{"formula": "RbAlSbH", "sg": "P3m1", "xc": "SevenNet-0+D3(BJ) (machine-learned potential)", "volume [Å³/atom]": 26.8}